DFT results

When RbAsF6 (R-3) is calculated with HSE06@PBE, the theoretical smallest direct gap is 7.664 eV.
When Mo2SSe2Te (Cm) (under uniaxial strain of +1.2% in the [001] direction) is calculated with PBE+D3(BJ), the theoretical smallest direct gap is 0.808 eV.
When CdPTe3 (C2/m) ((001) biaxial strain, ε = +3.6%) is calculated with HSE06, the theoretical smallest direct gap is 1.395 eV.
When InGaAl2Sb4 (Cm) (under uniaxial strain of +0.5% in the [001] direction) is calculated with PBEsol, the theoretical smallest direct gap is 0.360 eV.
When BeCd4Zn3Te8 (Pm) (+2% biaxial strain in the (100) plane, other dimensions held) is calculated with PBE0@PBE, the theoretical smallest direct gap is 2.508 eV.
When HfZrO4 (Cmmm) (+3% axial strain along [001] at fixed cross-section) is calculated with GW (G0W0@PBEsol), the theoretical smallest direct gap is 5.131 eV.
When antifluorite Li2S (Fm-3m) (+3.6% biaxial strain parallel to (110), zero out-of-plane strain) is calculated with PBE0@PBE, the theoretical smallest direct gap is 5.488 eV.
When InGaSe2 (P63mc) is calculated with PBE+D3(BJ), the theoretical smallest direct gap is 0.395 eV.
We ran HSEsol on GaAlB2N4 (P3m1) and found that its theoretical smallest direct gap is 5.226 eV.
We ran LDA on ScSbS3 (C2/m) (remark: doubtful: the gap is so narrow that the bands may be crossed or inverted) and found that its theoretical smallest direct gap is 0.486 eV.
We ran r2SCAN on HfSiO4 (P2) and found that its theoretical smallest direct gap is 5.276 eV.
When AlNbO4 (Imm2) is calculated with HSE06@PBE, the theoretical smallest direct gap is 5.713 eV.